D022 Pt₃Ta was studied in DFT-HSE06, where its bulk elastic modulus equals 293 GPa. HgLaPO (P4/nmm, #129) was studied in MACE-MPA-0 (machine-learned potential), where its bulk elastic modulus equals 76 GPa. Within DFT-PBEsol, Pd₄Ti (I4/m, #87) is found to have a bulk elastic modulus of 201 GPa. AlAgMgTe₃ (Cm, #8) was studied in PET-OMat-S (machine-learned potential), where its bulk elastic modulus equals 38 GPa. Au₃V₂Nb₂ (P3m1, #156) was studied in DFT-PBEsol (remark: not the ground state), where its bulk elastic modulus equals 170 GPa. Na3In3SeS5 (P31m) was studied in DFT-PBEsol, where its bulk elastic modulus equals 48 GPa. WHf₂ (C2/m, #12) was studied in DFT-PBEsol, where its bulk elastic modulus equals 144 GPa. Within DFT-PBEsol, VNbTaSi₆ (P2, #3) is found to have a bulk elastic modulus of 189 GPa. GdTeCl (P4/nmm, #129) was studied in DFT-PBEsol, where its bulk elastic modulus equals 66 GPa. Within SevenNet-0 (machine-learned potential), Ir₂WNb (Pmmm, #47) is found to have a bulk elastic modulus of 272 GPa. Within DFT-PBEsol, SrBa₂S₃ (P3̄m1, #164) is found to have a bulk elastic modulus of 48 GPa. Ta₂Hf₂CN₃ (Pmmm, #47) was studied in PET-MAD-S 1.6 (machine-learned potential), where its bulk elastic modulus equals 245 GPa. Within PET-OMAD-S (machine-learned potential), ZnBe₃S₂Se₂ (R3m, #160) is found to have a bulk elastic modulus of 78 GPa. PbZnCu₂S₄ (I4̄2m, #121) was studied in DFT-PBEsol, where its bulk elastic modulus equals 73 GPa. CoCaAgH₆ (F4̄3m, #216) was studied in DFT-PBEsol, where its bulk elastic modulus equals 70 GPa. Within DFT-PBEsol, Ga₂CdS₄ (P4̄2m, #111) is found to have a bulk elastic modulus of 48 GPa. Within DFT-PBEsol, ordered Zr₀.₅Ti₀.₅Ge₀.₅Si₁.₅ (C2, #5) is found to have a bulk elastic modulus of 139 GPa. Pd₂BaGe (R3̄m, #166) was studied in DFT-PBEsol, where its bulk elastic modulus equals 67 GPa. Within DFT-PBEsol, ScAgNa₂Cl₆ (R3̄, #148) is found to have a bulk elastic modulus of 32 GPa. Hf₄ScN₄ (I4/m, #87) was studied in PET-OMat-S (machine-learned potential), where its bulk elastic modulus equals 198 GPa. Mg₄KSb₃ (P4/mmm, #123) was studied in AM05, where its bulk elastic modulus equals 23 GPa. ZnIr₂V (P4/mmm, #123) was studied in DFT-PBEsol, where its bulk elastic modulus equals 252 GPa. Within HISS+SOC, BaPbSO6 (P312) is found to have a bulk elastic modulus of 111 GPa. Within PET-OMAD-S (machine-learned potential), CoYC₂ (Amm2, #38) is found to have a bulk elastic modulus of 176 GPa.